Crystal  Functional  Work of separation [J/m²]  Shortest distance across [Å]  Contact potential [eV]
Pm-3m YbHg(110) on Fm-3m NiSi2(110)  r2SCAN+rVV10  2.48  2.82  -1.47